Computed values

Crystal & Space group & System & Method & Lattice constant a [Å] & Lattice constant c [Å] & Density [g/cm³] & Mean distance to the nearest neighbour [Å] & Shortest distance from S to its first shell of neighbours [Å] & Longest distance from S to its first shell of neighbours [Å] \\
\hline
Zr₃S₂Se₄ & P-3m1 & (0001) plane strained biaxially by -1% & r2SCAN+D3(BJ) & 3.711 & 18.27 & 4.982 & 2.639 & 2.572 & 2.572 \\